At the PET-OMAD-S (machine-learned potential) level, Cd1 Pb2 Se3 (P-3m1, No. 164) (remark: without LO-TO splitting) shows a highest Γ-point phonon frequency of 143 cm^-1.